Computed values

formula  case  functional  remark  transition level above valence band of amorphous Y2O3 (-1/-2) [eV]
V_O near the a-Y₂O₃/a-SiO₂ interface  2.7 Å into the amorphous Y2O3 from interface 1, at a site bonded to 4 Y  r²SCAN  one site in one model; one charge is only metastable; the glass itself may hold the carrier; not converged with the cell's size; the same calculation in HSE06 missed its lab check  4.32